DFT results

Nb3Mo [P4/mmm] | r²SCAN | ρλ product along the least favorable axis 4.95 ×10⁻¹⁶ Ω m²
Nb4VMo5 [P4/mmm] | r²SCAN | ρλ product along the least favorable axis 8.47 ×10⁻¹⁶ Ω m²
Ir2AuGa2 [P4/mbm] | r²SCAN | ρλ product along the least favorable axis 14.6 ×10⁻¹⁶ Ω m²
Sc8FeGa3 [P63mc] | r²SCAN | ρλ product along the least favorable axis 63.7 ×10⁻¹⁶ Ω m² | charge-current spin polarization P_j -24 %
PtBi2Te [Pnma] | r2SCAN+rVV10 | ρλ product along the least favorable axis 42.1 ×10⁻¹⁶ Ω m²
HfPdGe [P-62m] | r²SCAN | ρλ product along the least favorable axis 73.4 ×10⁻¹⁶ Ω m²
Ca3Mg2Ag3 [P63/mcm] | r²SCAN | ρλ product along the least favorable axis 18.0 ×10⁻¹⁶ Ω m²
Ag12Zn3Al [P4/mmm] | r²SCAN | ρλ product along the least favorable axis 11.3 ×10⁻¹⁶ Ω m²